r2SCAN predicts that the (10$\bar{1}$7) surface of rhombohedral Ti$_{3}$Ru$_{4}$Si (titanium ruthenium silicide) (R$\bar{3}$m, rhombohedral) has a work function of 3.46 eV.

r2SCAN gives the (01-12) surface of Sc3Sb2Se (P-3m1) a work function of 3.61 eV.

r2SCAN gives the (101) surface of orthorhombic SmCoGe (samarium cobalt germanide) (Pnma, orthorhombic) a work function of 2.82 eV.

r2SCAN predicts that the (2$\bar{1}$$\bar{1}$2) surface of trigonal Ti$_{6}$O (titanium oxide) (P$\bar{3}$1c, trigonal) has a work function of 3.99 eV.

r2SCAN+rVV10 gives the (101) tetragonal Rb-Pb-Sn compound RbPb$_{2}$Sn$_{2}$ surface (I4/mmm, tetragonal) a work function of 2.98 eV.

r2SCAN predicts that the (20$\bar{2}$5) rhombohedral Mg-Ir-Cu compound Mg$_{2}$IrCu$_{3}$ surface (R$\bar{3}$m, rhombohedral) has a work function of 3.93 eV.

PBEsol gives the (121) surface of orthorhombic Nb$_{5}$Ge$_{4}$ (niobium germanide) (Pnma, orthorhombic) a work function of 4.41 eV.

r2SCAN gives the (213) tetragonal Sc-Hf-Rh compound ScHfRh$_{2}$ surface (I4/mmm, tetragonal) a work function of 3.72 eV.

r2SCAN predicts that the (10$\bar{1}$0) CSiTi$_{2}$ MAX phase surface has a work function of 4.10 eV.

r2SCAN+rVV10 predicts that the (100) surface of tetragonal NdThSb$_{2}$ (neodymium thorium antimonide) (I4$_{1}$/amd, tetragonal) has a work function of 3.42 eV.

PBEsol predicts that the (310) cubic V-Zn compound V$_{3}$Zn surface (Pm$\bar{3}$n, cubic) has a work function of 4.31 eV.

r2SCAN predicts that the (131) surface of monoclinic Y$_{6}$RuSe$_{5}$ (yttrium ruthenium selenide) (C2/m, monoclinic) has a work function of 2.93 eV.

PBEsol gives the (10$\bar{1}$0) hexagonal Sc-Mg-In compound Sc$_{5}$MgIn$_{3}$ surface (P6$_{3}$/mcm, hexagonal) a work function of 4.08 eV.

r2SCAN predicts that the (11$\bar{2}$0) hexagonal Mn$_{3}$Sn surface has a work function of 4.14 eV.

r2SCAN gives the (102) surface of tetragonal Nb$_{4}$CoSi (niobium cobalt silicide) (P4/mcc, tetragonal) (without spin polarization) a work function of 3.81 eV.

r2SCAN+rVV10 gives the (103) orthorhombic C$_{2}$OTh$_{3}$ surface (Immm, orthorhombic) a work function of 2.29 eV.

r2SCAN predicts that the (310) A15 SbTa$_{3}$ surface has a work function of 3.99 eV.

r2SCAN+rVV10 gives the (20$\bar{1}$) monoclinic SbSe$_{6}$Te$_{2}$ surface (C2/m, monoclinic) a work function of 5.43 eV.

r2SCAN predicts that the (150) surface of orthorhombic HoCoSi$_{2}$ (holmium cobalt silicide) (Cmcm, orthorhombic) (without spin polarization) has a work function of 4.02 eV.

r2SCAN gives the (100) surface of Ir3B2 (Fdd2) a work function of 5.51 eV.

PBEsol predicts that the (001) surface of Ti2NbSb (P4/mmm) has a work function of 4.87 eV.

r2SCAN gives the (01-15) surface of BiInTe (P-3m1) a work function of 3.94 eV.

r2SCAN predicts that the (111) monoclinic silver monoxide surface has a work function of 5.89 eV.

r2SCAN predicts that the (101) surface of orthorhombic Fe$_{2}$CoB$_{2}$ (iron cobalt boride) (Cmmm, orthorhombic) has a work function of 5.01 eV.